NaInS2 (10-14) [R-3m] by r2SCAN+rVV10 → surface energy 0.47 J/m2
SrNb2O6 [P21/c], (101) surface by r²SCAN → surface energy 1.00 J/m2